Computed values

crystal	symmetry	system	functional	remark	result
amorphous Ga2O3	-	O atom (bonded to 3 Ga; 2.56 Å from the defect) at interstitial H (charge -1; as H on metal; nearest metals Ga at 1.5 Å, Ga at 2.3 Å, Ga at 3.0 Å, Ga at 3.4 Å and Ga at 3.5 Å)	LAK on r2SCAN geometries	such values missed their lab check; a learned potential made the glass; usually not the lowest form at this charge; includes a lasting rearrangement of the glass	electric quadrupole coupling constant C_Q of the O-17 nucleus 6.39 MHz
ferroelectric orthorhombic HfO2	-	pair made of a substitutional carbon impurity at the oxygen site and a vacant oxygen site, at the energy minimum of the migration path	HSE06 hybrid DFT	a rival form or path lies close; not checked against measurements	defect relaxation volume in charge state -2 at E_F = E_VBM 5.8 Å^3; relaxation volume for q = -2, E_F at the CBM 3.0 Å^3
NH2 adsorbed on H-terminated Si(100)-(2×1) with one H per dimer atom	-	molecularly adsorbed at 0.85 per nm²	HSE06-D3//r2SCAN+rVV10	not checked against measurements; at best metastable, as a reacted form is lower in r2SCAN+rVV10; a bond of the surface opens	adsorption energy, defined as E(adsorbate/surface) − E(surface) − E(free adsorbate) -1.75 eV
InGaZnO4 (amorphous, quench rate = 3 K/ps)	-	O atom (bonded to 1 In and 2 Ga at 1.87 to 2.15 Å), defect-free quenched configuration #3	r2SCAN meta-GGA	such values missed their lab check; a learned potential made the glass	electric quadrupole coupling constant C_Q of the O-17 nucleus 5.03 MHz; electric-field-gradient (EFG) asymmetry η 0.02
4H-SiC	P6_3mc	pair made of a vacant silicon site and the fluorine interstitial, 4H polytype, charge -2, spin 1/2, on the quasi-cubic site of Si, about Cs symmetry, nucleus: Si with 4 C at 1.82 to 1.90 Å, 1.82 Å from the atom with the most spin, mean of 2 alike	DD-PBE0 on HSE06 geometries	the isotropic part lacks core polarization	²⁹Si a_iso 28.1 MHz; ²⁹Si dipolar hyperfine coupling T (A∥ = a_iso + 2T) 0.47 MHz
methylated amorphous SiO2 (a model of SiOCH), with 2.8 Si-CH3 and 1.4 OH per nm²	-	reaction O-H* + TiCl4 → O-TiCl3* + HCl, 1.45 nm² cell	rev-vdW-DF2//r2SCAN+rVV10	r2SCAN+rVV10 missed its lab check on barriers; one patch of a glass that a learned potential made; the slab may have a lower form	transition-state energy relative to the adsorbed state 0.50 eV; apparent activation energy relative to the separated reactants 0.06 eV
monoclinic ZrO2	-	pair made of the hydrogen interstitial and the hydrogen interstitial, charge +1, spin 1/2, about C1 symmetry, nucleus: H with 1 O at 0.98 Å and 1 Zr at 2.39 Å, part of the defect, 2.39 Å from the atom with the most spin	DD-PBE0 on HSE06 geometries	this charge is never the stable one	isotropic hyperfine constant a of the ¹H nucleus 6.62 MHz; ¹H anisotropic hyperfine constant b (A∥ = a + 2b) 2.25 MHz; atomic spin population (Voronoi partitioning) 0.011 electrons
the gas-phase ion-pair formation e⁻ + MoF5(NCO) → MoF4(NCO)⁺ + F⁻ + e⁻	-	-	B2GP-PLYP-D3(BJ)//ωB97X-D3(BJ)	not checked against measurements	thermochemical threshold at 0 K 9.51 eV
Sr4Bi3	I-43d	r2SCAN-relaxed structure	r2SCAN meta-GGA	without dispersion, so weakly bound layers or chains may lie too far apart	resistivity–mean free path product, constant-λ approximation 40.9 ×10⁻¹⁶ Ω m²
Ti-doped Mo(100) (one substitutional Ti in the topmost layer)	-	-	rev-vdW-DF2	a whole plane shifted sideways, so it may depend on the slab's size	height of the titanium atom over the uppermost atoms of the pristine surface 0.10 Å; displacement Δr of Ti from its nominal lattice site 0.26 Å; minimum Ti–Mo interatomic distance 2.64 Å; partial charge on Ti from Bader analysis 0.87 e; maximum relaxation distance of any host atom 0.34 Å
dissociation of adsorbed CHCHC into adsorbed CHC and CH on the Si-terminated Mo3Si(110) surface	-	-	rev-vdW-DF2	not checked against measurements	reaction energy for separately adsorbed reactants and products 0.94 eV
gas-phase ligand-exchange reaction Si(CH3)4 + Zn(C2H5)2 → Si(CH2CH3)(CH3)3 + Zn(C2H5)(CH3)	-	-	transition-state theory with Eckart tunneling on PBE0-D3(BJ)//ωB97X-D3(BJ)	not checked against measurements	log10 k at 100 °C (high-pressure limit, k in cm³ molecule⁻¹ s⁻¹) -44.5; log10 k at 200 °C (high-pressure limit, k in cm³ molecule⁻¹ s⁻¹) -38.4; log10 k at 300 °C (high-pressure limit, k in cm³ molecule⁻¹ s⁻¹) -34.4; log10 k at 400 °C (high-pressure limit, k in cm³ molecule⁻¹ s⁻¹) -31.5
Pb in place of Cu at a Σ5 symmetric tilt grain boundary in FCC Cu (boundary plane (210), tilt axis [001])	-	Pb boundary coverage Γ = 1/(0.14 nm²), extension normal to the boundary at 0 K with the in-plane lattice clamped, bicrystal with 30 sites, least width 3.6 Å and 12 Å between adjacent boundaries	DFT (PBEsol)	not checked against measurements; usually a few % past an instability	highest normal stress reached in ideal tensile deformation 10.4 GPa
monoclinic (P21/c) ZrO2 with In on 12.5% of the cation sites and compensating vacancies on 3.12% of the O sites	-	stress-free, one quasi-random Zr28In4O62 cell	DFT-LDA	not checked against measurements	shortest pseudocubic lattice parameter 5.121 Å; middle pseudocubic lattice parameter 5.161 Å; pseudocubic long-axis length 5.276 Å
second transition state in the aqueous cleavage of the Si-N bond of Si(NH2)3-N(SiH3)2 (a cluster model of silicon nitride) by acetic acid	-	3 further explicit waters, etchant at 1 mol/L, associative path; at this point: 3 H transfers	ωB97M-V/SMD//B3LYP-D4	-	Wiberg bond index (WBI) for the Si-N bond to the departing group 0.66; net atomic charge of the silicon centre from intrinsic atomic orbitals 1.71 e; IAO charge on the leaving N -1.33 e
NiSi2	Fm-3m	random distribution of interstitial carbon, N_defects/N_sites = 5.8/100, static ions, directional average	LDA + Kubo-Greenwood on PBEsol geometries	not checked against measurements; many defects may have changed form on relaxing; not fully relaxed	electrical resistivity in the T → 0 limit 113 μΩ·cm; ρ_res/c (c = defect concentration) 19 μΩ cm per % of sites